First-principles data

Calculations on Cd4SSeTe2 (P3m1) with PET-OMAD-S (machine-learned potential) yield a shear modulus (Hill average) of 14.54 GPa, a Young's modulus (Hill average) of 39.43 GPa, an elastic constant C11 of 64.82 GPa, an elastic constant C12 of 37.32 GPa, an elastic constant C13 of 31.97 GPa and an elastic constant C33 of 78.37 GPa.